Computed values

Formula  Space group  System  Method  Remark  Result  experiment
LiNbO3-type MgSiO3  -  at 1.5 GPa  r2SCAN  -  change in cell volume -0.609 %  -
SrAsH  P21/m  (010)-plane biaxial strain: -1.6%  LAK  -  V/N 22.6 A^3/atom  -
Sr2Mg3Ga  R-3m  -  rMS-RPBEl  -  electronic density of states near the Fermi level (within about 0.4 eV) 0.676 states/eV per atom  -
BaHCl  P4/nmm  -  optB88-vdW  -  calculated band gap 3.43 eV  -
LaHI2  R3m  -  LDA  -  me* 1.21 m₀  -
GeSi3C3Sn  Cm  -  PBEsol  -  V/N 13.8 A^3/atom  -
PbMg4Te2Se3  Cm  -  PET-MAD-S 1.6 (machine-learned potential)  -  shear modulus (VRH average) 9.98 GPa; Young's modulus E in the Hill approximation 27.29 GPa; isotropic Poisson ratio (VRH) 0.368; polycrystalline longitudinal sound velocity 3.346 km s⁻¹; transverse wave speed cT in a polycrystalline solid 1.530 km s⁻¹; ΘD (elastic) 163.3 K  -
Ti2S  P-3m1  -  HSE12+SOC  -  calculated band gap 0.00 eV  Ti2S (Pnnm): band gap = 0 eV (metallic, no gap)
GaAl3P2Sb2  P-4m2  ε_[001] = +1%, uniaxial  PBEsol  -  min. optical phonon freq. at Γ (imag. as negative) 50.06 cm⁻¹  -
AgLu2AsSe2  I-4m2  keeping the AgIn2AsSe2 lattice  PBEsol  without LO-TO splitting  highest phonon wavenumber at q = 0 (without LO–TO splitting) 218 cm⁻¹  -
Mg2Ge3S3Se2  R-3m  -  PBEsol  -  min. optical phonon freq. at Γ (imag. as negative) 34.35 cm⁻¹  -
CrFeCoSn  F-43m  -  HISS  doubtful; without LO-TO splitting  highest phonon wavenumber at q = 0 (without LO–TO splitting) 220 cm⁻¹  -
LiMoOsAl  F-43m  -  r2SCAN  -  a-axis length 6.039 Å; mass density 9.655 g/cm³; nearest-neighbor distance averaged over all atoms 2.615 Å; minimum first-shell coordination distance d_min of Li 2.615 Å; d_max from Li to its first coordination shell 2.615 Å  -
Ga2AlAs3  Pmm2  -  LDA  doubtful: it includes the strain energy of another functional's geometry  E_form -0.38 eV atom⁻¹  -
Ti2Pt2Ni2InAl  P-4m2  -  OFR2  -  V/N 14.5 A^3/atom  -
NbTi3CN3  P3m1  -  PBEsol  -  ΘD (elastic) 744.1 K  -